DFT results

orthorhombic ordered Sn$_{0.5}$Si$_{0.5}$O$_{2}$ in Cmmm, (001) biaxial strain, ε = -1% | PBEsol | softest optical mode frequency at q = 0 (negative if unstable): 128.3 cm-1 | ⟨ε$_{∞}$⟩: 4.040